Within r2SCAN, Hf<sub>2</sub>Zr<sub>2</sub>GaSi (#5) is found to have a ΔE<sub>f</sub> of -0.7 eV atom⁻¹. Cu<sub>4</sub>Hg<sub>2</sub>SnPbSe<sub>8</sub> (#44) was studied in SevenNet-0 (machine-learned potential), where its ΔE<sub>f</sub> equals -0.2 eV atom⁻¹. Within LDA, the neutral point defect Cl<sub>Se</sub> in a sheet of ScSeCl (pure-element reservoirs, 36-atom supercell) (remark: doubtful: it includes the strain energy of another functional's geometry) is found to have a defect formation energy of -0.6 eV. Within PBEsol, the (110) surface of ThSb (Pm-3m) (10.8 Å film) is found to have a work function φ of 3.6 eV. Within r2SCAN+D3(BJ), a sheet of Sn<sub>4</sub>GeSSe<sub>9</sub> (#8) (2 monolayers) is found to have a cleaving energy of 0.3 J/m². Within PBEsol, Ca2Bi2Te3SeBr2 (Cm) is found to have an electron effective mass m* of 0.22 m_0. Within vdW-DF2, Cs<sub>2</sub>MgH<sub>4</sub> (#139) is found to have a calculated widest gap in the density of states around E<sub>F</sub> of 3.227 eV and a calculated energy of the lowest unoccupied state relative to the highest occupied state of 3.227 eV. Within r2SCAN, Ti<sub>2</sub>Ru<sub>3</sub>Al (#123) is found to have a cell parameter a of 3.049 Å, a c lattice constant of 9.083 Å, a D<sub>calc</sub> of 8.379 g/cm^3, a nearest-neighbor distance averaged over all atoms of 2.625 Å and a shortest interatomic contact of 2.616 Å.